| Crystal | Space group | Case | Theory | Remark | Cell volume per atom [Å³/atom] |
|---|---|---|---|---|---|
| Ta₂CoAl₃ | R3̄m, #166 | uniaxial [112̄0] strain of +1% | EAM (force field) | doubtful: it relaxed to a cell whose proportions differ from the given one's by over 8% | 16.0 |
| ordered Cd₀.₅Hg₀.₅S₀.₅Te₀.₅ | Pmm2, #25 | (001) plane strained biaxially by +1.6% | r2SCAN meta-GGA | - | 30.3 |
| Sn₃S₂Se₄ | P3m1, #156 | uniaxial [0001] strain of +0.5% | rVV10 | - | 26.0 |
| VTl2F4 | I4/mmm | +0.8% biaxial strain in the (001) plane | r2SCAN meta-GGA | - | 17.2 |